Calculated properties

Compound & Functional & d$_{TS}$(C-N), breaking bond [Å] & ν$_{imag}$ of the transition state (magnitude, slab frozen) [1/cm] & q$_{Bader}$(ads) at the TS [e] & ΔE$_{ZPE}$‡ for the forward reaction [eV] \\
\hline
CHNH* → CH* + NH* on Si-terminated PtSi(011) (b < a < c) & rev-vdW-DF2 & 2.13 & 424 & -1.66 & -0.08 \\
elementary step CH$_{2}$NH* → CH$_{2}$* + NH* on θ-CuAl$_{2}$(001) with Al termination & rev-vdW-DF2 & 2.33 & 437 & -2.12 & -0.14 \\
surface reaction CNH(ads) → NH(ads) + C(ads) on Si-terminated IrSi(011) (lattice constants b < a < c) & rev-vdW-DF2 & 2.20 & 225 & -1.23 & -0.09 \\
CH$_{3}$N* → CH$_{3}$* + N* on Ru(10-15) & rev-vdW-DF2 & 1.93 & 615 & -0.74 & -0.12 \\